First-principles data

* Mg1 P2 Sn1 (P4₁2₁2): DFT-r2SCAN formation energy per atom -0.35 eV atom⁻¹
* Cd1 O12 V6 Zn2 (C2/c): r2SCAN+U formation energy per atom -2.29 eV atom⁻¹
* In1 Ti3 (Fm3̄m): DFT-r2SCAN formation energy per atom -0.14 eV atom⁻¹
* Ba1 S4 Sr1 (P4/nbm): DFT-r2SCAN formation energy per atom -1.63 eV atom⁻¹
* Au1 Cs1 Hf1 S1 Se2 (Cmcm), non-spin-polarized: DFT-r2SCAN formation energy per atom -1.19 eV atom⁻¹
* Bi2 Cl1 O4 Y1 (P4/mmm): DFT-r2SCAN formation energy per atom -2.23 eV atom⁻¹
* CuZn2BS4 (I-42m): HSEsol formation energy per atom -0.72 eV atom⁻¹
* Ba1 Fe2 S3 Se1 (Cm): DFT-r2SCAN formation energy per atom -1.13 eV atom⁻¹
* Al1 Ga1 Na2 Te4 (I4̄2m): DFT-r2SCAN formation energy per atom -0.77 eV atom⁻¹
* Ba2 Na1 O1 (Cmme): DFT-PBEsol formation energy per atom -1.34 eV atom⁻¹
* CrUO6 (Cccm), no spin: r2SCAN+U formation energy per atom -2.45 eV atom⁻¹
* As1 Cr2 Mo1 O8 (Immm): DFT-r2SCAN formation energy per atom -2.02 eV atom⁻¹